* Mg3Zn3S5Se (space group Cm, monoclinic): DFT (LDA) hole mass (harmonic mean over directions) 0.462 m_e
* TlSbTe2 (space group C2/m, monoclinic): DFT-r2SCAN computed band gap 0.31 eV
* (100) K2NaNbO4 surface (space group I-4, tetragonal), 5.7 Å film: vdW-DF2 ionization energy 4.77 eV
* (101) K2SCl4Br2 surface (space group I4/m, tetragonal), 11.3 Å film: DFT-r2SCAN surface energy 0.09 J/m2
* (100) Cs5F4Cl surface (space group C2/m, monoclinic), 12.5 Å film: DFT-PBEsol ionization energy 4.66 eV
* ScMnGe (space group P31m, trigonal), neutral antisite Sc on the Mn sublattice, 27-atom cell, from the pure elements: DFT-r2SCAN formation energy -0.21 eV
* Cs2TlMnCl6 (space group Fm-3m), (110) surface, 11.2 Å film: DFT-HSE06 work function 6.09 eV
* Ga5AlP4As2 (space group Cm): DFT-HSE06 shortest distance between two atoms 2.357 Å
* (101) Zr2TiZn3 surface (space group P4/mmm, tetragonal), 6.1 Å film: r²SCAN+SOC work function 3.79 eV
* AgAu3Sn (space group C2/c, monoclinic), neutral vacancy on the Sn sublattice, 30-atom cell: DFT-HSE06 density of states within about 0.4 eV of the Fermi level 0.253 states/eV per atom
* Ti3VTe6 (space group R-3, rhombohedral), neutral antisite Te on the Ti sublattice (7-fold site), 30-atom cell: DFT-PBEsol density of states within about 0.4 eV of the Fermi level 0.689 states/eV per atom, spin polarisation near the Fermi level 12.09 %, net spin moment of the cell 4.872 μB, largest spin moment on one atom 1.657 μB
* Ti2GeO6 (space group C222): revTPSS volume 19.1 Å³/atom
* A15 Zr3Au, Pd-on-Au substitution, 1 in 8: DFT-r2SCAN lattice constant a 5.505 Å, mean distance from the doped site to its 12 nearest neighbours 3.065 Å, change in volume per atom -0.171 %
* NbRu3Ge2 (space group P4/mmm, tetragonal), neutral antisite Ge on the Nb sublattice, 24-atom cell: DFT-r2SCAN density of states within about 0.4 eV of the Fermi level 0.400 states/eV per atom
* Ti2PdNiSi4 (space group Pm, monoclinic), W-on-Ti substitution (7-fold site), 1 in 8: DFT-r2SCAN substitution energy 2.17 eV
* (100) ZrNbSb surface (space group Pnma, orthorhombic), 7.3 Å film: r²SCAN+SOC work function 2.86 eV
* (001) TiTaSb surface (space group I4/mmm, tetragonal), 7.1 Å film: DFT-PBEsol surface energy 0.89 J/m2
* Sr3Ta2TiO9 (space group P-3m1, trigonal): PBEsol+U density of states within about 0.4 eV of the Fermi level 0.224 states/eV per atom
* (001) CrB-type SrGe surface, 18.6 Å film: DFT-HSE06 density of states within about 0.2 eV of the Fermi level 0.156 states/eV per atom
* GeSi5 (space group Cc, monoclinic): DFT-r2SCAN computed widest gap near the Fermi level 0.751 eV, computed gap between filled and empty levels 0.751 eV
* Sc2AgGa2 (space group P4/mbm, tetragonal): DFT-HSE06 density of states within about 0.2 eV of the Fermi level 0.483 states/eV per atom
* Nb4V2CN5 (space group P3m1, trigonal), S-on-N substitution (site 4 of 5), 1 in 20: DFT-PBEsol density of states within about 0.4 eV of the Fermi level 0.382 states/eV per atom
* W3MoS6Se2 (space group P-6m2, hexagonal), neutral interstitial S, 36-atom cell: DFT-HSE06 computed widest gap near the Fermi level 0.340 eV, computed gap between filled and empty levels 0.340 eV
* As2Se3 (space group C2/m, monoclinic), Ru-on-As substitution (6-fold site), 1 in 12: PBEsol+SOC (remark: doubtful) net spin moment of the cell 0.431 μB, largest spin moment on one atom 0.187 μB, largest orbital moment on one atom, in size 0.028 μB